PBEsol+U gives HfTiSi2O8 (Immm) a direction-averaged hole mass mh (harmonic mean) of 1.679 m0.

LDA predicts that NaPbZrNbO₆ (#216) (remark: doubtful) has a direction-averaged hole mass mh (harmonic mean) of 1.650 m0.

GGA-PBEsol predicts that La₂ScInO₆ (#123) (remark: doubtful) has a direction-averaged hole mass mh (harmonic mean) of 0.633 m0.

GGA-PBE predicts that Bi2InGaO6 (P-6m2) (on the lattice of Lu2InGaO6) has a direction-averaged hole mass mh (harmonic mean) of 1.262 m0.

r²SCAN+rVV10 gives 2H-YCuO₂ (at 6 GPa) (remark: doubtful) a direction-averaged hole mass mh (harmonic mean) of 4.591 m0.

LAK gives Y₂HfTiO₇ (#8) a direction-averaged hole mass mh (harmonic mean) of 1.603 m0.

LDA predicts that tantala (Ta₂O₅) (#8) (+1.5% shear strain between [100] and [010]) (remark: doubtful: the differences between the cells may be largely numerical noise or rounding) has a direction-averaged hole mass mh (harmonic mean) of 2.140 m0.

mBJ gives cubic BaTiO3 (Pm-3m) (+1.8% shear strain between [110] and [001]) a direction-averaged hole mass mh (harmonic mean) of 1.327 m0.

LDA+U gives BST50 (BaSrTi₂O₆) (#107) (remark: doubtful) a direction-averaged hole mass mh (harmonic mean) of 1.135 m0.

LAK gives Sc₃InN₄ (#166) (-3% biaxial strain in the (0001) plane) a direction-averaged hole mass mh (harmonic mean) of 0.418 m0.

GFN1-xTB (tight binding) gives Ti₃SnO₈ (#12) (+2.4% biaxial strain in the (001) plane, other dimensions held) a direction-averaged hole mass mh (harmonic mean) of 0.836 m0, a strain energy Es of 9.294 meV per atom and a ⟨σ∥⟩ (tension positive) of 6.628 GPa.

PBE+D3 predicts that Cs2Au2Br5F (Fmm2) has a direction-averaged hole mass mh (harmonic mean) of 0.248 m0.

GGA-PBE predicts that Pb₂LaNbO₆ (#25) (-3% uniaxial strain along [001]) (remark: doubtful) has a direction-averaged hole mass mh (harmonic mean) of 0.942 m0.

GGA-PBEsol predicts that rubidium hydroxide (RbOH) (#11) (+1.5% biaxial strain in the (010) plane, other dimensions held) (remark: doubtful) has a direction-averaged hole mass mh (harmonic mean) of 1.922 m0.

r²SCAN+D3(BJ) gives CsKTeCl₆ (#216) a direction-averaged hole mass mh (harmonic mean) of 2.323 m0.

r²SCAN predicts that Ga₂Al₂SnO₈ (#12) (+2% biaxial strain in the (100) plane, other dimensions held) (remark: doubtful) has a direction-averaged hole mass mh (harmonic mean) of 3.210 m0 and a strain energy Es of 12.88 meV per atom.

r²SCAN predicts that titanium orthosilicate (TiSiO₄) (#4) (on the lattice of GeSiO4) has a direction-averaged hole mass mh (harmonic mean) of 2.463 m0.

revTPSS gives LiBO2 (P21/c) a direction-averaged hole mass mh (harmonic mean) of 2.038 m0.

RPBE predicts that YAl₂GaN₄ (#65) (+4.5% biaxial strain in the (010) plane) has a direction-averaged hole mass mh (harmonic mean) of 0.717 m0.

GGA-PBE predicts that zinc telluride (ZnTe) (#186) (+1.5% uniaxial strain along [11-20]) has a direction-averaged hole mass mh (harmonic mean) of 0.204 m0, a strain energy Es of 1.045 meV per atom and a tension-positive uniaxial stress of 0.768 GPa. Measurements on unstrained ZnTe (zincblende, F-43m) find a hole mass of 0.6 m_e.

LDA predicts that ZrSiC2 (Cm) has a direction-averaged hole mass mh (harmonic mean) of 1.653 m0.

LDA gives ZrGeO4 (Pmn21) a direction-averaged hole mass mh (harmonic mean) of 1.782 m0.

r²SCAN predicts that CdHfMoO₆ (#149) has a direction-averaged hole mass mh (harmonic mean) of 1.169 m0.

GGA-PBE predicts that magnesium silicon nitride (MgSiN₂) (#160) (+3% biaxial strain in the (0001) plane, other dimensions held) (remark: doubtful) has a direction-averaged hole mass mh (harmonic mean) of 0.809 m0.

GGA-PBE predicts that BaPbTi₂O₆ (#225) has a direction-averaged hole mass mh (harmonic mean) of 0.849 m0.

rSCAN predicts that TiGeSiO₆ (#3) has a direction-averaged hole mass mh (harmonic mean) of 2.520 m0.

LDA predicts that magnesium orthogermanate (Mg₂GeO₄) (#227) (-1% biaxial strain in the (110) plane) (remark: doubtful) has a direction-averaged hole mass mh (harmonic mean) of 0.972 m0.

GGA-PBE gives MgCdZn₂S₄ (#38) a direction-averaged hole mass mh (harmonic mean) of 0.529 m0.

GGA-PBEsol predicts that CuPt-type InGaP₂ (+1.5% uniaxial strain along [0001]) has a direction-averaged hole mass mh (harmonic mean) of 0.151 m0, a strain energy Es of 1.980 meV per atom and a tension-positive uniaxial stress of 1.958 GPa.

mBJ predicts that YHfNO₂ (#51) has a direction-averaged hole mass mh (harmonic mean) of 0.590 m0.

GGA-PBE predicts that Sc₂GeSiO₇ (#8) (+3% shear strain between [010] and [001]) (remark: doubtful) has a direction-averaged hole mass mh (harmonic mean) of 3.024 m0.

r²SCAN+SOC predicts that Y₂AlN₃ (#12) has a direction-averaged hole mass mh (harmonic mean) of 0.370 m0.